DFT results

| crystal | case | method | Wiberg bond order (WBO) of the silicon–nitrogen bond to the leaving group | intrinsic atomic orbital (IAO) charge on the Si center [e] | charge of the departing N atom in the intrinsic atomic orbital basis [e] |
|---|---|---|---|---|---|
| third transition state in the aqueous cleavage of the Si-N bond of Si(NH2)2-NH in the ring Si(NH2)2NH(SiH2NH) (a cluster model of silicon nitride) by acid hydrolysis with H3O⁺ | 3 further explicit waters, etchant at 1 mol/L, associative path; at this point: 2 H transfers | ωB97M-V/SMD//B3LYP-D4 | 0.63 | 1.72 | -1.22 |